When Pd interstitial migration in θ-Al2O3 in C2/m, #12 (neutral charge state) is calculated with HSE, the E_mig along [0 1 0] is 0.27 eV.
We ran HSE on Cr interstitial migration in zinc-blende InP (1+ charge state, unpaired electrons: 5) and found that its migration energy for three-dimensional diffusion is 0.74 eV.
We ran r²SCAN on Mn migration by the vacancy mechanism in Mo in Im-3m (bcc, on Mo's site, paired with a vacancy of Mo) and found that its migration barrier in all three dimensions is 1.48 eV, its maximum E_saddle among steps that move the dopant is 0.93 eV, its diffusion activation energy Q is 4.47 eV, its vacancy formation energy (E_vf) is 3.07 eV and its solute–vacancy binding energy E_b (E_b > 0 for attraction) is 0.08 eV.
We ran RPA+ on r2SCAN's orbitals on Ge interstitial migration in 4H-SiC (neutral charge state) (remark: this method missed its lab check) and found that its ΔE_m for migration in the (0 0 1) plane is 1.80 eV.
We ran CCSD(T) embedded in RPA+ on B interstitial migration in wurtzite GaN (1+ charge state) (remark: this method missed its lab check) and found that its ΔE_m for migration in the (0 0 1) plane is 1.37 eV.
We ran r²SCAN on Ar interstitial migration in cuprite Cu2O in Pn-3m, #224 (neutral charge state) and found that its migration barrier in all three dimensions is 0.10 eV.
When Ta migration by the interstitial mechanism in HfO2 in P21/c (monoclinic, charge +2, unpaired electrons: 1) is calculated with r²SCAN, the E_mig along [1 0 1] is 2.70 eV and the upper bound on the 3D migration barrier is 2.97 eV.
We ran RPA+ on HSE06's orbitals on Ru interstitial migration in diamond-cubic Ge (neutral charge state, unpaired electrons: 2) (remark: The program warned of gap_may_close) and found that its migration energy for three-dimensional diffusion is 0.50 eV.
When Au interstitial migration in bulk 2H-MoS2 in P63/mmc, #194 (1+ charge state) is calculated with r²SCAN (remark: r2SCAN's barrier changed by -0.11 eV from the smaller supercell to the larger, so it may not be converged in the cell's size), the ΔE_m for migration in the (0 0 1) plane is 0.29 eV.
When the Nb–vacancy pair moving on the Co sublattice in fluorite-type CoSi2 in Fm-3m, #225 is calculated with r²SCAN, the migration barrier in all three dimensions is 2.67 eV and the maximum E_saddle among steps that move the dopant is 2.01 eV.
We ran r2SCAN+rVV10 on a learned potential's paths on Ag interstitial migration in BaAgScTe2Se in Cmcm, #63 (ion charge: 1, path: the easiest) and found that its diffusion barrier is 0.50 eV.
We ran r²SCAN on Ga migration by the interstitial mechanism in BAs in F-43m (zinc-blende, charge +1) (remark: r2SCAN's barrier changed by -0.38 eV from the smaller supercell to the larger, so it may not be converged in the cell's size; In r2SCAN a form with the displaced host atom further from the guest, or the host further rearranged, lies up to 0.8 eV below the lowest compact form; The lowest form's or the saddle's largest moves, in the smaller cell and then in HSE06, add up to over 0.8 Å, so HSE06's value is less sure) and found that its migration barrier in all three dimensions is 1.07 eV.